First-principles data

Q: What does DFT-PBEsol give for the (110) surface of PtNiAl2 [Pmmm] (6.4 Å film) (remark: doubtful)?
A: The density of states within about 0.2 eV of the Fermi level is 0.501 states/eV per atom.

Q: What does DFT-PBEsol give for a (110)-oriented surface of Pt2Mo-type Ni₂V (10.2 Å thick layer)?
A: The density of states within about 0.2 eV of the Fermi level is 0.922 states/eV per atom.

Task: estimate the DFT-PBEsol result for a (10-10)-oriented surface of CoRh [R-3m, rhombohedral] (5.3 Å thick layer).
Answer: density of states within about 0.2 eV of the Fermi level 1.663 states/eV per atom, spin polarisation near the Fermi level -24.90 % and largest spin moment on one atom 1.919 μB

Q: What does DFT-PBEsol give for a (100)-oriented surface of Fe₂Ni [C2/m, monoclinic] (6.1 Å thick layer)?
A: The density of states within about 0.2 eV of the Fermi level is 0.906 states/eV per atom, the spin polarisation near the Fermi level is -50.41 % and the largest spin moment on one atom is 2.756 μB.

Q: What does r2SCAN+rVV10 give for a (001)-oriented surface of Si₄TiV [P2/c, monoclinic] (6.1 Å thick layer)?
A: The density of states within about 0.2 eV of the Fermi level is 0.502 states/eV per atom, the spin polarisation near the Fermi level is 20.91 % and the largest spin moment on one atom is 1.579 μB.

Task: estimate the PW91 result for a (0001)-oriented surface of 4H-Ag (16.3 Å thick layer).
Answer: density of states within about 0.2 eV of the Fermi level 0.286 states/eV per atom

Q: What does DFT-PBEsol give for N₂NbV [Cmc2₁, orthorhombic]?
A: The density of states within about 0.2 eV of the Fermi level is 0.148 states/eV per atom.

Task: estimate the DFT (LDA) result for a (101)-oriented surface of L10 CuNi (10.0 Å thick layer) (remark: doubtful).
Answer: density of states within about 0.2 eV of the Fermi level 1.223 states/eV per atom

Q: What does DFT-PBE give for the (110) surface of MoGeSi [I4mm] (9.2 Å film)?
A: The density of states within about 0.2 eV of the Fermi level is 0.544 states/eV per atom.

Q: What does PBEsol+D3(BJ) give for a (11-20)-oriented surface of α-Bi (11.5 Å thick layer) (remark: doubtful)?
A: The density of states within about 0.2 eV of the Fermi level is 0.131 states/eV per atom.

Q: What does vdW-DF-C09 give for CoNiAs2 [P-3m1]?
A: The density of states within about 0.2 eV of the Fermi level is 0.704 states/eV per atom and the mean Fermi velocity is 4.312 10⁵ m/s.

Task: estimate the DFT-PBE result for a (111)-oriented surface of L12 AlFe₃ [Pm-3m, cubic] (8.3 Å thick layer).
Answer: density of states within about 0.2 eV of the Fermi level 0.974 states/eV per atom, spin polarisation near the Fermi level -21.64 % and largest spin moment on one atom 2.331 μB

Task: estimate the DFT-PBEsol result for Bi₃Na [P6₃/mmc, hexagonal].
Answer: density of states within about 0.2 eV of the Fermi level 0.469 states/eV per atom

Q: What does DFT (LDA) give for a (0001) surface slab of Co (~10 Å thick)?
A: The density of states within about 0.2 eV of the Fermi level is 0.989 states/eV per atom, the spin polarisation near the Fermi level is -53.47 % and the largest spin moment on one atom is 1.633 μB.

Task: estimate the DFT-PBEsol result for a (10-10)-oriented surface of AuCuSn₂ [P-3m1, trigonal] (7.3 Å thick layer).
Answer: density of states within about 0.2 eV of the Fermi level 0.580 states/eV per atom

Q: What does DFT-PBEsol give for a (001) film of NiSi (about 14 Å thick, with Pd for the outermost Ni)?
A: The density of states within about 0.2 eV of the Fermi level is 0.335 states/eV per atom.